r2SCAN+rVV10 run on fluorinated monoclinic HfO2(-111), with 18.3 F per nm², surface F atom (bonded to 2 Hf; 1.4 Å below the adsorbate-free surface's top heavy atom) beside intact adsorbed Sn(NMe2)4, coverage 0.76 per nm² (remark: the surface is metastable, as it has a lower form; a bond of the surface opens) finished: minimum F–Hf bond length = 2.04 Å, largest bond length d(F–Hf) = 2.15 Å